Computed values

DFT-r2SCAN run on ordered Sc0.6Ga0.2Al0.2N (I4mm), under biaxial strain of +0.75% in the (001) plane finished: strain normal to the (001) plane = -0.531 %